gaseous SeH(NCO), name: hydrido(isocyanato)selenium | ωB97M-V without VV10//ωB97X-D3(BJ) | magnitude of the dipole moment: 2.43 D
gaseous PbO2, name: lead dioxide | ωB97M-V without VV10//ωB97X-D3(BJ) | magnitude of the dipole moment: 0.02 D
gaseous C3H8, name: propane | ωB97M-V without VV10//ωB97X-D3(BJ) | magnitude of the dipole moment: 0.09 D | isotropic static electronic polarizability: 6.10 Å^3
gaseous AlMe(iPr), name: isopropyl(methyl)aluminium | ωB97M-V without VV10//ωB97X-D3(BJ) | magnitude of the dipole moment: 0.33 D
gaseous TeH(NCO), name: hydrido(isocyanato)tellurium | ωB97M-V without VV10//ωB97X-D3(BJ) | magnitude of the dipole moment: 2.86 D
gaseous ZrCl2(NH2)2, name: diamidodichlorozirconium | ωB97M-V without VV10//ωB97X-D3(BJ) | magnitude of the dipole moment: 3.27 D
gaseous SiCl3CH2CH3 | ωB97X-D3(BJ) | permanent electric dipole moment (μ): 2.16 D
gaseous MoO2(acac)2, acac: acetylacetonato | PBE0-D3(BJ) | magnitude of the dipole moment: 6.68 D | energy of the highest occupied molecular orbital: -7.14 eV | calculated energy difference between the LUMO and the HOMO: 5.04 eV | zero point energy: 611.2 kJ/mol | standard absolute molar entropy, 298 K: 602 J/(mol K) | harmonic vibrational frequency of the most intense IR band: 1581 cm⁻¹
gaseous Rh(thd)(C2H4)2, thd: 2,2,6,6-tetramethyl-3,5-heptanedionato | PBE0-D3(BJ) | magnitude of the dipole moment: 1.44 D | energy of the highest occupied molecular orbital: -5.95 eV | calculated energy difference between the LUMO and the HOMO: 4.82 eV | zero point energy: 1030.7 kJ/mol | standard absolute molar entropy, 298 K: 622 J/(mol K) | harmonic vibrational frequency of the most intense IR band: 1628 cm⁻¹
an isolated pair of neutral N and Ti atoms, lowest electronic state found, positive if the Ti end is positive | scalar-relativistic r2SCAN | electric dipole moment at an internuclear distance of 0.1 Å: 2.35 D | electric dipole moment at an internuclear distance of 0.125 Å: 4.37 D | electric dipole moment at an internuclear distance of 0.15 Å: 4.20 D | electric dipole moment at an internuclear distance of 0.2 Å: 3.75 D | electric dipole moment at an internuclear distance of 0.25 Å: 3.13 D | electric dipole moment at an internuclear distance of 0.3 Å: 2.23 D
Ar–Tc pair (neutral atoms, isolated), lowest electronic state found, positive if the Tc end is positive | scalar-relativistic r2SCAN | electric dipole moment at an internuclear distance of 0.25 Å: -0.11 D | electric dipole moment at an internuclear distance of 0.3 Å: -0.40 D | electric dipole moment at an internuclear distance of 0.35 Å: -1.53 D | electric dipole moment at an internuclear distance of 0.4 Å: -3.02 D | electric dipole moment at an internuclear distance of 0.45 Å: 0.15 D | electric dipole moment at an internuclear distance of 0.5 Å: -0.13 D
gaseous SbMe2(NHMe) | PBE0-D3(BJ) | magnitude of the dipole moment: 0.89 D | energy of the highest occupied molecular orbital: -6.37 eV | calculated energy difference between the LUMO and the HOMO: 6.09 eV | zero point energy: 331.2 kJ/mol | standard absolute molar entropy, 298 K: 395 J/(mol K) | harmonic vibrational frequency of the most intense IR band: 2987 cm⁻¹
gaseous VI, name: vanadium monoiodide | ωB97M-V without VV10//ωB97X-D3(BJ) | magnitude of the dipole moment: 5.19 D
gaseous AsCl3, name: arsenic trichloride | ωB97M-V without VV10//ωB97X-D3(BJ) | magnitude of the dipole moment: 1.62 D
gaseous Ru(C2H5)I(CO)2 | ωB97X-D3(BJ) | permanent electric dipole moment (μ): 4.03 D
gaseous RuO4 | PBE0-D3(BJ) | μD: 0.00 D | HOMO level: -10.47 eV | calculated ε_LUMO − ε_HOMO: 5.45 eV | zero-point vibration energy: 35.1 kJ/mol | S⦵ at 298 K: 285 J/(mol K)